Calculated properties

r²SCAN predicts that nickel rhodium phosphide (NiRhP) in P4/nmm, #129 has a Ni 3d PDOS per atom integrated over occupied states of 8.8, an occupied Ni 3d band centre relative to E_F of -2.70 eV, a Rh 4d PDOS per atom integrated over occupied states of 8.3, an occupied Rh 4d band centre relative to E_F of -3.04 eV, a P 3p PDOS per atom integrated over occupied states of 3.6 and an occupied P 3p band centre relative to E_F of -6.02 eV.